{"compound": "single copper adatom on copper (100) with magnesium on a quarter of the top-layer lattice sites", "method": "r²SCAN+rVV10", "remark": "the adatom is metastable, as it's lower once it enters or rearranges the surface; the added element's arrangement is assumed", "closest Cu separation at the energetically most favourable adsorption site [angstrom]": 2.34, "had at the global-minimum site (zero at the clean surface's outermost atom) [angstrom]": 1.24, "q_Bader at the most stable adsorption site [e]": -0.33, "unsigned Hirshfeld spin moment of the adatom in its ground-state adsorption site [Bohr magnetons]": 0.00}
{"compound": "gas-phase electron-impact dissociative ionization Ni(allyl) + e⁻ → Ni⁺ + allyl + 2e⁻", "method": "r²SCAN-D4//ωB97X-D3(BJ)", "remark": "not checked against measurements", "thermochemical threshold Eth(0 K) [eV]": 10.34}
{"compound": "silicon (Si)", "system": "zinc on a lattice site (Zn_Si), charge 0, spin 1, about C3v symmetry, nucleus: Si with 4 Si at 2.33 to 2.36 Å, 3.95 Å from the atom with the most spin, mean of 3 alike", "method": "r²SCAN on HSE06 geometries", "remark": "the ground state is unsure; sensitive to the k-mesh; the isotropic part lacks core polarization", "isotropic hyperfine constant a(²⁹Si) [MHz]": 1.81, "²⁹Si anisotropic HFCC A_aniso (A∥ = A_iso + 2A_aniso) [MHz]": -0.70}
{"compound": "amorphous 4:1:1 indium-gallium-zinc oxide", "system": "O atom (bonded to 2 In and 2 Ga; 3.54 Å from the defect) at interstitial H (charge +1; as a hydroxyl; nearest metals Ga at 2.4 Å, In at 2.6 Å, In at 2.6 Å, In at 2.9 Å and Ga at 3.2 Å)", "method": "HSE06 on r²SCAN geometries", "remark": "such values missed their lab check; a learned potential made the glass", "C_Q(¹⁷O) [MHz]": 3.24}